Relaxed structures from a DFT study of the Ta vacancy at the 1/2⟨111⟩ edge dislocation in Ta (Im-3m)

They can include metastable forms and reference structures, such as a clean host or a free molecule. Learned potentials proposed many of the starting structures, and made any amorphous part.

The defect in the dipole's cell (Ta413), relaxed in PBEsol with the first 234 atoms held:
413
Lattice="32.7401 0 0 0.522 27.8847 -2.6796 0 0 8.0389" pbc="T T T"
Ta 11.855 17.828 -1.352
Ta 14.636 17.769 -1.359
Ta 14.77 22.425 -1.352
Ta 9.01 22.459 -1.354
Ta 11.891 22.471 -1.352
Ta 6.016 26.922 -1.368
Ta 8.977 27.024 -1.365
Ta 9.064 17.816 -1.35
Ta 17.841 26.846 -1.341
Ta 11.919 27.045 -1.347
Ta 14.866 26.98 -1.337
Ta 6.184 5.792 -0.051
Ta 9.29 5.956 -0.074
Ta 5.526 10.532 -0.064
Ta 8.22 10.731 -0.057
Ta 18.372 1.148 -0.014
Ta 3.452 1.175 -0.011
Ta 6.456 1.334 -0.024
Ta 15.372 1.312 -0.002
Ta 9.433 1.44 -0.022
Ta 12.394 1.43 0
Ta 24.4 5.441 -0.013
Ta 27.278 5.415 -0.011
Ta 30.16 5.448 -0.01
Ta 0.31 5.53 -0.017
Ta 21.514 5.519 -0.007
Ta 3.221 5.647 -0.031
Ta 18.609 5.633 0.006
Ta 15.654 5.775 0.022
Ta 21.73 10.191 0.004
Ta 2.827 10.346 -0.049
Ta 18.999 10.337 0.022
Ta 16.301 10.52 0.037
Ta 13.612 10.721 0.035
Ta 10.917 10.816 -0.008
Ta 16.416 15.313 -0.011
Ta 8.166 15.443 -0.017
Ta 13.68 15.44 -0.005
Ta 10.923 15.487 -0.01
Ta 8.097 20.133 -0.005
Ta 13.757 20.134 -0.019
Ta 16.574 20.053 -0.031
Ta 10.927 20.164 -0.012
Ta 16.786 24.638 0.001
Ta 8.014 24.724 -0.022
Ta 13.852 24.733 -0.004
Ta 10.933 24.766 -0.014
Ta 12.561 5.95 0.053
Ta 7.46 8.271 1.176
Ta 10.058 8.4 1.231
Ta 26.304 3.124 1.326
Ta 29.222 3.143 1.336
Ta 23.382 3.18 1.318
Ta 32.152 3.226 1.341
Ta 20.44 3.291 1.316
Ta 2.375 3.358 1.334
Ta 17.459 3.445 1.331
Ta 5.379 3.523 1.317
Ta 14.437 3.62 1.349
Ta 8.407 3.675 1.308
Ta 11.422 3.705 1.332
Ta 26.337 7.727 1.329
Ta 29.168 7.74 1.324
Ta 23.509 7.775 1.338
Ta 31.992 7.807 1.313
Ta 2.052 7.918 1.29
Ta 4.8 8.064 1.252
Ta 18.179 12.797 1.345
Ta 7.261 13.045 1.297
Ta 10 13.134 1.318
Ta 15.557 17.735 1.316
Ta 7.211 17.77 1.335
Ta 9.994 17.827 1.328
Ta 12.784 17.816 1.326
Ta 7.087 22.419 1.327
Ta 15.732 22.398 1.326
Ta 9.971 22.469 1.326
Ta 12.85 22.462 1.329
Ta 18.84 26.792 1.334
Ta 15.854 26.941 1.343
Ta 7.006 26.964 1.311
Ta 9.959 27.041 1.319
Ta 12.899 27.032 1.338
Ta 20.7 7.869 1.353
Ta 17.931 8 1.388
Ta 15.235 8.176 1.435
Ta 15.479 12.982 1.357
Ta 12.756 13.113 1.352
Ta 12.629 8.385 1.503
Ta 4.202 5.692 2.644
Ta 7.202 5.856 2.614
Ta 10.363 5.958 2.646
Ta 3.728 10.404 2.624
Ta 6.424 10.602 2.617
Ta 9.121 10.777 2.63
Ta 1.449 1.067 2.677
Ta 19.371 1.094 2.661
Ta 4.454 1.229 2.664
Ta 16.371 1.258 2.674
Ta 7.45 1.376 2.654
Ta 13.385 1.398 2.68
Ta 10.42 1.453 2.664
Ta 25.359 5.426 2.667
Ta 28.238 5.42 2.67
Ta 22.477 5.488 2.669
Ta 31.122 5.47 2.668
Ta 1.277 5.566 2.659
Ta 19.581 5.592 2.681
Ta 16.645 5.724 2.694
Ta 13.601 5.907 2.734
Ta 19.905 10.285 2.695
Ta 17.199 10.456 2.713
Ta 14.51 10.66 2.716
Ta 11.815 10.803 2.696
Ta 17.322 15.259 2.665
Ta 6.336 15.366 2.664
Ta 14.595 15.405 2.675
Ta 9.084 15.467 2.664
Ta 11.843 15.481 2.672
Ta 9.04 20.15 2.671
Ta 14.699 20.112 2.657
Ta 11.871 20.161 2.666
Ta 17.771 24.595 2.679
Ta 6.058 24.664 2.655
Ta 8.988 24.746 2.66
Ta 14.828 24.707 2.678
Ta 11.906 24.763 2.67
Ta 8.321 8.349 3.827
Ta 5.696 8.124 3.917
Ta 27.276 3.122 4.009
Ta 21.424 3.248 3.995
Ta 24.357 3.154 4
Ta 30.196 3.165 4.017
Ta 0.395 3.265 4.02
Ta 3.371 3.411 4.008
Ta 18.457 3.39 4.005
Ta 6.389 3.582 3.99
Ta 15.448 3.561 4.022
Ta 9.412 3.696 3.997
Ta 12.428 3.689 4.02
Ta 27.281 7.724 4.008
Ta 0.189 7.84 3.988
Ta 21.633 7.833 4.026
Ta 24.45 7.754 4.015
Ta 30.111 7.757 4.001
Ta 2.975 7.963 3.957
Ta 10.906 8.393 4.021
Ta 19.079 12.739 4.021
Ta 5.456 12.93 3.983
Ta 16.379 12.921 4.033
Ta 8.17 13.087 3.979
Ta 10.92 13.139 4.009
Ta 13.668 13.081 4.038
Ta 16.476 17.695 3.991
Ta 8.136 17.797 4.011
Ta 10.925 17.831 4.008
Ta 13.711 17.797 4.004
Ta 8.049 22.442 4.005
Ta 13.809 22.446 4.009
Ta 16.695 22.367 4.003
Ta 10.931 22.473 4.006
Ta 5.021 26.875 3.994
Ta 16.845 26.896 4.022
Ta 7.993 26.998 3.992
Ta 10.939 27.048 4.005
Ta 13.882 27.01 4.021
Ta 18.849 7.953 4.055
Ta 16.126 8.109 4.093
Ta 13.497 8.335 4.184
Ta 20.37 1.039 5.337
Ta 17.372 1.202 5.349
Ta 5.456 1.284 5.339
Ta 8.444 1.413 5.335
Ta 26.318 5.417 5.347
Ta 29.198 5.43 5.35
Ta 23.439 5.462 5.347
Ta 32.085 5.498 5.346
Ta 2.246 5.605 5.333
Ta 5.189 5.74 5.317
Ta 8.249 5.922 5.276
Ta 4.627 10.466 5.299
Ta 7.32 10.672 5.3
Ta 10.018 10.806 5.327
Ta 7.25 15.409 5.342
Ta 10.004 15.482 5.346
Ta 12.814 20.15 5.343
Ta 15.638 20.085 5.333
Ta 9.983 20.16 5.349
Ta 7.038 24.697 5.336
Ta 9.961 24.76 5.342
Ta 2.45 1.121 5.352
Ta 11.407 1.449 5.353
Ta 14.378 1.357 5.36
Ta 20.549 5.554 5.356
Ta 17.63 5.677 5.368
Ta 14.644 5.837 5.394
Ta 11.507 5.959 5.377
Ta 20.815 10.236 5.369
Ta 18.097 10.394 5.388
Ta 15.404 10.589 5.397
Ta 12.712 10.77 5.39
Ta 15.508 15.362 5.352
Ta 12.762 15.465 5.354
Ta 7.156 20.11 5.358
Ta 15.805 24.675 5.359
Ta 12.879 24.753 5.352
Ta 9.189 8.391 6.52
Ta 3.892 8.011 6.624
Ta 6.586 8.191 6.572
Ta 25.331 3.135 6.682
Ta 28.249 3.129 6.692
Ta 22.405 3.211 6.675
Ta 31.172 3.193 6.699
Ta 1.382 3.31 6.697
Ta 19.451 3.338 6.679
Ta 4.373 3.466 6.682
Ta 16.456 3.501 6.696
Ta 7.401 3.637 6.664
Ta 10.419 3.708 6.684
Ta 13.432 3.663 6.708
Ta 25.393 7.737 6.691
Ta 28.225 7.728 6.686
Ta 22.569 7.802 6.701
Ta 31.052 7.78 6.677
Ta 1.123 7.877 6.66
Ta 19.771 7.909 6.722
Ta 17.279 12.858 6.708
Ta 6.357 12.991 6.659
Ta 14.575 13.037 6.719
Ta 9.083 13.117 6.666
Ta 11.839 13.132 6.7
Ta 17.023 8.051 6.76
Ta 14.357 8.252 6.83
Ta 11.758 8.401 6.805
Ta 25.593 17.197 -1.384
Ta 22.882 17.349 -1.386
Ta 20.156 17.511 -1.383
Ta 17.41 17.655 -1.372
Ta 23.573 22.045 -1.365
Ta 32.963 22.111 -1.379
Ta 20.588 22.193 -1.354
Ta 3.195 22.269 -1.369
Ta 17.665 22.323 -1.354
Ta 6.116 22.386 -1.359
Ta 23.834 26.525 -1.355
Ta 3.019 26.763 -1.361
Ta 28.27 17.16 -1.344
Ta 30.917 17.166 -1.313
Ta 0.819 17.439 -1.347
Ta 3.526 17.608 -1.348
Ta 6.282 17.74 -1.346
Ta 26.641 21.936 -1.3
Ta 29.852 21.937 -1.338
Ta 26.806 26.436 -1.35
Ta 29.765 26.462 -1.341
Ta 32.751 26.594 -1.35
Ta 20.837 26.68 -1.348
Ta 24.737 19.594 -0.134
Ta 22.118 19.789 -0.064
Ta 27.273 0.837 -0.009
Ta 24.328 0.876 -0.02
Ta 30.218 0.884 0.001
Ta 0.45 1.01 -0.001
Ta 21.365 0.987 -0.025
Ta 24.493 10.096 -0.006
Ta 27.277 10.057 -0.011
Ta 30.067 10.092 -0.019
Ta 32.837 10.196 -0.032
Ta 24.556 14.832 -0.029
Ta 27.289 14.757 -0.005
Ta 30.021 14.792 0.006
Ta 21.847 14.989 -0.028
Ta 32.752 14.963 -0.006
Ta 2.711 15.154 -0.012
Ta 19.14 15.157 -0.02
Ta 5.421 15.323 -0.018
Ta 29.8 19.503 -0.034
Ta 32.428 19.757 -0.022
Ta 2.444 19.927 -0.023
Ta 19.381 19.931 -0.043
Ta 5.258 20.05 -0.01
Ta 25.784 24.194 -0.001
Ta 28.794 24.166 -0.011
Ta 22.764 24.323 0
Ta 31.824 24.302 -0.02
Ta 2.093 24.473 -0.028
Ta 19.759 24.489 0.003
Ta 5.069 24.62 -0.031
Ta 27.25 19.492 0.141
Ta 26.358 12.406 1.328
Ta 29.123 12.418 1.33
Ta 23.612 12.494 1.327
Ta 31.874 12.523 1.325
Ta 20.887 12.637 1.334
Ta 1.851 12.695 1.31
Ta 4.554 12.871 1.305
Ta 26.412 17.077 1.326
Ta 23.728 17.251 1.305
Ta 31.771 17.292 1.349
Ta 21.04 17.445 1.304
Ta 1.713 17.5 1.336
Ta 18.319 17.605 1.308
Ta 4.438 17.659 1.337
Ta 24.64 21.976 1.324
Ta 30.993 22.043 1.287
Ta 1.238 22.189 1.301
Ta 21.579 22.157 1.337
Ta 4.17 22.316 1.315
Ta 18.636 22.286 1.33
Ta 27.794 26.429 1.337
Ta 24.824 26.483 1.326
Ta 30.763 26.505 1.34
Ta 21.837 26.624 1.326
Ta 1.015 26.651 1.331
Ta 4.019 26.818 1.318
Ta 29.092 17.107 1.36
Ta 27.903 21.925 1.402
Ta 1.011 10.246 2.642
Ta 25.648 19.503 2.625
Ta 23.036 19.717 2.63
Ta 30.761 19.656 2.644
Ta 20.316 19.885 2.649
Ta 28.254 0.843 2.675
Ta 22.357 0.942 2.653
Ta 25.312 0.85 2.66
Ta 31.206 0.921 2.683
Ta 25.421 10.074 2.672
Ta 28.213 10.06 2.668
Ta 30.997 10.122 2.657
Ta 22.648 10.158 2.68
Ta 28.22 14.741 2.674
Ta 25.462 14.781 2.662
Ta 22.737 14.921 2.651
Ta 30.943 14.86 2.679
Ta 0.901 15.038 2.674
Ta 20.036 15.097 2.66
Ta 3.605 15.219 2.667
Ta 0.637 19.831 2.698
Ta 3.383 19.975 2.679
Ta 17.523 20.011 2.653
Ta 6.202 20.081 2.677
Ta 26.795 24.16 2.684
Ta 29.797 24.184 2.682
Ta 23.774 24.257 2.673
Ta 32.811 24.347 2.664
Ta 20.752 24.434 2.681
Ta 3.079 24.52 2.651
Ta 28.221 19.432 2.84
Ta 27.282 12.404 4.01
Ta 30.041 12.449 4.008
Ta 24.524 12.456 4.007
Ta 21.79 12.587 4.013
Ta 32.778 12.58 4.002
Ta 2.751 12.755 3.988
Ta 27.265 17.051 4.02
Ta 24.613 17.18 3.99
Ta 21.945 17.388 3.99
Ta 32.618 17.397 4.03
Ta 2.594 17.569 4.024
Ta 19.228 17.555 3.987
Ta 5.352 17.702 4.016
Ta 25.718 21.888 4.032
Ta 22.573 22.092 4.015
Ta 31.941 22.053 4.02
Ta 2.206 22.215 4.006
Ta 19.606 22.238 4.01
Ta 5.145 22.35 4.001
Ta 25.823 26.445 4.003
Ta 28.778 26.442 4.016
Ta 31.748 26.542 4.014
Ta 22.845 26.564 4.003
Ta 2.014 26.704 4.005
Ta 19.84 26.732 4.014
Ta 29.934 17.24 4.067
Ta 28.888 21.87 4.081
Ta 24.182 19.685 5.247
Ta 26.292 0.837 5.345
Ta 23.344 0.904 5.336
Ta 26.351 10.065 5.349
Ta 29.14 10.072 5.344
Ta 31.916 10.158 5.333
Ta 1.92 10.295 5.316
Ta 23.654 14.88 5.334
Ta 31.833 14.902 5.342
Ta 20.948 15.05 5.339
Ta 1.797 15.104 5.347
Ta 18.238 15.212 5.343
Ta 4.509 15.273 5.34
Ta 21.303 19.842 5.307
Ta 18.475 19.973 5.324
Ta 24.781 24.211 5.34
Ta 27.777 24.156 5.349
Ta 1.075 24.398 5.339
Ta 4.076 24.567 5.328
Ta 29.236 0.861 5.358
Ta 32.196 0.963 5.362
Ta 23.57 10.125 5.355
Ta 26.384 14.759 5.363
Ta 29.117 14.775 5.357
Ta 27.259 19.586 5.419
Ta 31.123 19.697 5.371
Ta 1.426 19.879 5.374
Ta 4.3 20.012 5.354
Ta 30.787 24.223 5.356
Ta 21.761 24.374 5.356
Ta 18.762 24.539 5.362
Ta 25.445 12.433 6.686
Ta 28.205 12.409 6.689
Ta 22.705 12.543 6.687
Ta 30.96 12.481 6.687
Ta 0.952 12.63 6.673
Ta 19.986 12.693 6.697
Ta 3.657 12.809 6.663

The defect in the dipole's cell (Ta413), relaxed in PBEsol with the first 233 atoms held:
413
Lattice="32.7401 0 0 0.522 27.8847 -2.6796 0 0 8.0389" pbc="T T T"
Ta 11.855 17.828 -1.352
Ta 14.636 17.769 -1.359
Ta 6.124 22.392 -1.351
Ta 14.77 22.425 -1.352
Ta 9.01 22.459 -1.354
Ta 11.891 22.471 -1.352
Ta 6.016 26.922 -1.368
Ta 8.977 27.024 -1.365
Ta 6.289 17.736 -1.341
Ta 9.064 17.816 -1.35
Ta 17.841 26.846 -1.341
Ta 11.919 27.045 -1.347
Ta 14.866 26.98 -1.337
Ta 6.184 5.792 -0.051
Ta 9.29 5.956 -0.074
Ta 5.526 10.532 -0.064
Ta 8.22 10.731 -0.057
Ta 0.45 1.016 0.001
Ta 18.372 1.148 -0.014
Ta 3.452 1.175 -0.011
Ta 6.456 1.334 -0.024
Ta 15.372 1.312 -0.002
Ta 9.433 1.44 -0.022
Ta 12.394 1.43 0
Ta 24.4 5.441 -0.013
Ta 27.278 5.415 -0.011
Ta 30.16 5.448 -0.01
Ta 0.31 5.53 -0.017
Ta 21.514 5.519 -0.007
Ta 3.221 5.647 -0.031
Ta 18.609 5.633 0.006
Ta 15.654 5.775 0.022
Ta 2.827 10.346 -0.049
Ta 18.999 10.337 0.022
Ta 16.301 10.52 0.037
Ta 13.612 10.721 0.035
Ta 10.917 10.816 -0.008
Ta 5.425 15.317 -0.012
Ta 16.416 15.313 -0.011
Ta 8.166 15.443 -0.017
Ta 13.68 15.44 -0.005
Ta 10.923 15.487 -0.01
Ta 8.097 20.133 -0.005
Ta 13.757 20.134 -0.019
Ta 10.927 20.164 -0.012
Ta 5.075 24.625 -0.025
Ta 16.786 24.638 0.001
Ta 8.014 24.724 -0.022
Ta 13.852 24.733 -0.004
Ta 10.933 24.766 -0.014
Ta 12.561 5.95 0.053
Ta 7.46 8.271 1.176
Ta 10.058 8.4 1.231
Ta 26.304 3.124 1.326
Ta 29.222 3.143 1.336
Ta 23.382 3.18 1.318
Ta 32.152 3.226 1.341
Ta 20.44 3.291 1.316
Ta 2.375 3.358 1.334
Ta 17.459 3.445 1.331
Ta 5.379 3.523 1.317
Ta 14.437 3.62 1.349
Ta 8.407 3.675 1.308
Ta 11.422 3.705 1.332
Ta 26.337 7.727 1.329
Ta 29.168 7.74 1.324
Ta 23.509 7.775 1.338
Ta 31.992 7.807 1.313
Ta 2.052 7.918 1.29
Ta 4.8 8.064 1.252
Ta 4.556 12.866 1.307
Ta 7.261 13.045 1.297
Ta 10 13.134 1.318
Ta 15.557 17.735 1.316
Ta 7.211 17.77 1.335
Ta 9.994 17.827 1.328
Ta 12.784 17.816 1.326
Ta 7.087 22.419 1.327
Ta 15.732 22.398 1.326
Ta 9.971 22.469 1.326
Ta 12.85 22.462 1.329
Ta 4.022 26.824 1.318
Ta 15.854 26.941 1.343
Ta 7.006 26.964 1.311
Ta 9.959 27.041 1.319
Ta 12.899 27.032 1.338
Ta 20.7 7.869 1.353
Ta 17.931 8 1.388
Ta 15.235 8.176 1.435
Ta 15.479 12.982 1.357
Ta 12.756 13.113 1.352
Ta 12.629 8.385 1.503
Ta 4.202 5.692 2.644
Ta 7.202 5.856 2.614
Ta 10.363 5.958 2.646
Ta 3.728 10.404 2.624
Ta 6.424 10.602 2.617
Ta 9.121 10.777 2.63
Ta 1.449 1.067 2.677
Ta 19.371 1.094 2.661
Ta 4.454 1.229 2.664
Ta 16.371 1.258 2.674
Ta 7.45 1.376 2.654
Ta 13.385 1.398 2.68
Ta 10.42 1.453 2.664
Ta 25.359 5.426 2.667
Ta 28.238 5.42 2.67
Ta 22.477 5.488 2.669
Ta 31.122 5.47 2.668
Ta 1.277 5.566 2.659
Ta 19.581 5.592 2.681
Ta 16.645 5.724 2.694
Ta 13.601 5.907 2.734
Ta 19.905 10.285 2.695
Ta 17.199 10.456 2.713
Ta 14.51 10.66 2.716
Ta 11.815 10.803 2.696
Ta 6.336 15.366 2.664
Ta 14.595 15.405 2.675
Ta 9.084 15.467 2.664
Ta 11.843 15.481 2.672
Ta 6.216 20.083 2.682
Ta 9.04 20.15 2.671
Ta 14.699 20.112 2.657
Ta 11.871 20.161 2.666
Ta 6.058 24.664 2.655
Ta 8.988 24.746 2.66
Ta 14.828 24.707 2.678
Ta 11.906 24.763 2.67
Ta 8.321 8.349 3.827
Ta 5.696 8.124 3.917
Ta 27.276 3.122 4.009
Ta 21.424 3.248 3.995
Ta 24.357 3.154 4
Ta 30.196 3.165 4.017
Ta 0.395 3.265 4.02
Ta 3.371 3.411 4.008
Ta 18.457 3.39 4.005
Ta 6.389 3.582 3.99
Ta 15.448 3.561 4.022
Ta 9.412 3.696 3.997
Ta 12.428 3.689 4.02
Ta 27.281 7.724 4.008
Ta 0.189 7.84 3.988
Ta 21.633 7.833 4.026
Ta 24.45 7.754 4.015
Ta 30.111 7.757 4.001
Ta 2.975 7.963 3.957
Ta 10.906 8.393 4.021
Ta 5.456 12.93 3.983
Ta 16.379 12.921 4.033
Ta 8.17 13.087 3.979
Ta 10.92 13.139 4.009
Ta 13.668 13.081 4.038
Ta 8.136 17.797 4.011
Ta 10.925 17.831 4.008
Ta 13.711 17.797 4.004
Ta 8.049 22.442 4.005
Ta 13.809 22.446 4.009
Ta 10.931 22.473 4.006
Ta 5.021 26.875 3.994
Ta 16.845 26.896 4.022
Ta 7.993 26.998 3.992
Ta 10.939 27.048 4.005
Ta 13.882 27.01 4.021
Ta 18.849 7.953 4.055
Ta 16.126 8.109 4.093
Ta 13.497 8.335 4.184
Ta 20.37 1.039 5.337
Ta 17.372 1.202 5.349
Ta 5.456 1.284 5.339
Ta 8.444 1.413 5.335
Ta 26.318 5.417 5.347
Ta 29.198 5.43 5.35
Ta 23.439 5.462 5.347
Ta 32.085 5.498 5.346
Ta 2.246 5.605 5.333
Ta 5.189 5.74 5.317
Ta 8.249 5.922 5.276
Ta 1.921 10.292 5.318
Ta 4.627 10.466 5.299
Ta 7.32 10.672 5.3
Ta 10.018 10.806 5.327
Ta 7.25 15.409 5.342
Ta 10.004 15.482 5.346
Ta 12.814 20.15 5.343
Ta 15.638 20.085 5.333
Ta 9.983 20.16 5.349
Ta 7.038 24.697 5.336
Ta 9.961 24.76 5.342
Ta 2.45 1.121 5.352
Ta 11.407 1.449 5.353
Ta 14.378 1.357 5.36
Ta 20.549 5.554 5.356
Ta 17.63 5.677 5.368
Ta 14.644 5.837 5.394
Ta 11.507 5.959 5.377
Ta 18.097 10.394 5.388
Ta 15.404 10.589 5.397
Ta 12.712 10.77 5.39
Ta 15.508 15.362 5.352
Ta 12.762 15.465 5.354
Ta 7.156 20.11 5.358
Ta 15.805 24.675 5.359
Ta 12.879 24.753 5.352
Ta 9.189 8.391 6.52
Ta 3.892 8.011 6.624
Ta 6.586 8.191 6.572
Ta 25.331 3.135 6.682
Ta 28.249 3.129 6.692
Ta 22.405 3.211 6.675
Ta 31.172 3.193 6.699
Ta 1.382 3.31 6.697
Ta 19.451 3.338 6.679
Ta 4.373 3.466 6.682
Ta 16.456 3.501 6.696
Ta 7.401 3.637 6.664
Ta 10.419 3.708 6.684
Ta 13.432 3.663 6.708
Ta 25.393 7.737 6.691
Ta 28.225 7.728 6.686
Ta 22.569 7.802 6.701
Ta 31.052 7.78 6.677
Ta 1.123 7.877 6.66
Ta 19.771 7.909 6.722
Ta 17.279 12.858 6.708
Ta 6.357 12.991 6.659
Ta 14.575 13.037 6.719
Ta 9.083 13.117 6.666
Ta 11.839 13.132 6.7
Ta 17.023 8.051 6.76
Ta 14.357 8.252 6.83
Ta 11.758 8.401 6.805
Ta 25.465 17.079 -1.374
Ta 22.825 17.315 -1.363
Ta 20.14 17.505 -1.358
Ta 17.403 17.654 -1.363
Ta 3.208 22.27 -1.356
Ta 26.808 26.428 -1.355
Ta 23.842 26.516 -1.358
Ta 3.019 26.766 -1.359
Ta 28.121 17.163 -1.322
Ta 30.805 17.286 -1.323
Ta 0.774 17.462 -1.326
Ta 3.516 17.612 -1.333
Ta 26.823 21.859 -1.332
Ta 23.62 22.014 -1.318
Ta 29.942 21.97 -1.349
Ta 32.983 22.123 -1.346
Ta 20.604 22.188 -1.337
Ta 17.669 22.324 -1.344
Ta 29.763 26.47 -1.347
Ta 32.751 26.599 -1.35
Ta 20.842 26.673 -1.347
Ta 22.305 19.786 -0.066
Ta 27.272 0.836 -0.011
Ta 24.329 0.871 -0.023
Ta 30.217 0.887 0.002
Ta 21.367 0.986 -0.023
Ta 24.496 10.095 -0.006
Ta 27.282 10.055 -0.012
Ta 30.069 10.098 -0.019
Ta 21.73 10.198 0.005
Ta 32.836 10.203 -0.031
Ta 27.287 14.75 -0.012
Ta 24.557 14.811 -0.004
Ta 30.017 14.807 -0.022
Ta 21.847 14.99 -0.018
Ta 32.729 14.989 -0.007
Ta 2.696 15.164 -0.014
Ta 19.141 15.163 -0.01
Ta 25.398 19.623 -0.022
Ta 29.166 19.621 -0.004
Ta 32.277 19.78 0.046
Ta 2.414 19.929 0.006
Ta 19.434 19.934 -0.028
Ta 5.257 20.048 0.002
Ta 16.596 20.05 -0.025
Ta 25.791 24.169 -0.015
Ta 28.792 24.163 -0.007
Ta 22.776 24.307 -0.011
Ta 31.81 24.292 -0.011
Ta 2.09 24.467 -0.027
Ta 19.763 24.481 0.005
Ta 26.364 12.408 1.327
Ta 29.126 12.422 1.325
Ta 23.613 12.493 1.329
Ta 31.873 12.533 1.321
Ta 20.89 12.642 1.337
Ta 1.853 12.696 1.309
Ta 18.184 12.806 1.347
Ta 29.119 17.075 1.345
Ta 26.464 17.172 1.291
Ta 23.778 17.289 1.3
Ta 31.759 17.309 1.341
Ta 1.705 17.503 1.337
Ta 21.07 17.463 1.306
Ta 18.33 17.613 1.31
Ta 4.443 17.655 1.339
Ta 27.744 21.857 1.312
Ta 24.633 21.979 1.327
Ta 30.956 22.004 1.298
Ta 21.603 22.134 1.325
Ta 1.244 22.178 1.314
Ta 4.183 22.316 1.319
Ta 18.643 22.279 1.332
Ta 27.786 26.426 1.331
Ta 24.83 26.481 1.324
Ta 30.752 26.501 1.336
Ta 21.843 26.619 1.328
Ta 1.014 26.652 1.326
Ta 18.841 26.787 1.336
Ta 1.011 10.247 2.643
Ta 28.079 19.42 2.611
Ta 22.99 19.729 2.607
Ta 20.305 19.888 2.644
Ta 25.311 0.85 2.662
Ta 28.251 0.843 2.674
Ta 22.356 0.942 2.655
Ta 31.204 0.923 2.681
Ta 25.419 10.072 2.671
Ta 28.211 10.06 2.665
Ta 30.997 10.123 2.656
Ta 22.647 10.158 2.682
Ta 28.19 14.739 2.675
Ta 25.454 14.786 2.661
Ta 22.742 14.929 2.656
Ta 30.936 14.858 2.673
Ta 0.906 15.037 2.674
Ta 20.041 15.104 2.662
Ta 3.607 15.216 2.665
Ta 17.332 15.267 2.668
Ta 25.538 19.528 2.706
Ta 30.656 19.634 2.683
Ta 0.606 19.827 2.671
Ta 3.386 19.973 2.674
Ta 17.526 20.014 2.652
Ta 26.787 24.146 2.662
Ta 29.804 24.202 2.659
Ta 23.781 24.259 2.675
Ta 20.766 24.431 2.684
Ta 32.833 24.362 2.656
Ta 3.093 24.527 2.65
Ta 17.779 24.589 2.685
Ta 24.523 12.447 4.007
Ta 27.284 12.395 4.006
Ta 30.046 12.446 4.005
Ta 21.792 12.585 4.014
Ta 32.779 12.587 3.999
Ta 19.082 12.748 4.025
Ta 2.751 12.754 3.989
Ta 27.29 17.058 4.006
Ta 24.61 17.17 3.994
Ta 29.972 17.163 4.02
Ta 21.933 17.381 3.997
Ta 32.652 17.376 4.021
Ta 2.612 17.557 4.022
Ta 19.234 17.56 3.994
Ta 5.357 17.7 4.019
Ta 16.489 17.7 3.996
Ta 28.897 21.953 3.968
Ta 22.591 22.098 4.036
Ta 31.989 22.088 3.982
Ta 2.225 22.235 3.995
Ta 19.625 22.244 4.021
Ta 5.148 22.355 4.003
Ta 16.706 22.362 4.011
Ta 25.816 26.45 4.003
Ta 28.776 26.443 4.011
Ta 22.838 26.568 4.002
Ta 31.756 26.55 4.015
Ta 2.018 26.711 4.005
Ta 19.839 26.732 4.012
Ta 25.667 21.96 4.052
Ta 26.292 0.838 5.345
Ta 23.345 0.902 5.333
Ta 26.353 10.059 5.349
Ta 29.145 10.074 5.343
Ta 31.919 10.161 5.332
Ta 26.383 14.74 5.338
Ta 23.638 14.861 5.34
Ta 20.931 15.037 5.34
Ta 18.233 15.213 5.35
Ta 4.508 15.271 5.348
Ta 29.06 19.519 5.306
Ta 23.936 19.643 5.335
Ta 21.242 19.833 5.346
Ta 18.464 19.976 5.342
Ta 30.803 24.246 5.343
Ta 1.084 24.415 5.333
Ta 4.08 24.575 5.332
Ta 29.233 0.861 5.358
Ta 32.195 0.965 5.36
Ta 23.569 10.12 5.358
Ta 20.814 10.241 5.37
Ta 29.121 14.781 5.351
Ta 31.834 14.926 5.358
Ta 1.795 15.105 5.353
Ta 26.517 19.424 5.402
Ta 31.605 19.721 5.411
Ta 1.546 19.884 5.373
Ta 4.327 20.011 5.364
Ta 27.794 24.143 5.357
Ta 24.777 24.212 5.358
Ta 21.755 24.377 5.361
Ta 18.763 24.541 5.367
Ta 25.441 12.422 6.688
Ta 28.202 12.407 6.686
Ta 22.697 12.532 6.692
Ta 30.955 12.492 6.685
Ta 0.942 12.645 6.676
Ta 19.98 12.691 6.704
Ta 3.651 12.813 6.668
